Calculated properties

## Zn_Al near the a-Al2O3/a-InGaZn4O7 interface, interface 2, depth 1.9 Å into a-Al2O3, 5 oxygen neighbors
TASK results
remark: one site in one model; one charge is only metastable; the glass itself may hold the carrier; not converged with the cell's size; the same calculation in HSE06 missed its lab check
E(0/-1) − EV, with EV of amorphous InGaZn4O7: -0.24 eV

## O-vacancy defect near the interface of an amorphous HfO2 film on amorphous InGaZn4O7, a-InGaZn4O7 side of interface 1, d = 0.6 Å
TASK results
remark: one site in one model; one charge is only metastable; the glass itself may hold the carrier; the defect moves or rebonds away from this site; a lower state of another sort isn't counted; a lower structure may be missing; the same calculation in HSE06 missed its lab check
E(+2/+1) − EV, with EV of amorphous InGaZn4O7: 2.61 eV